Simulation summary

compound & symmetry & system & method & result \\
\hline
Y₂SiGeO₇ & P4₃ & - & DFT (LDA) & directionally averaged hole effective mass (harmonic mean) 5.766 mₑ \\
PdAg4Zn5 & P4/mmm & (101) surface, 9.1 Å film & DFT-HSE06 & DOS near EF (about ±0.2 eV) 0.264 states/eV per atom \\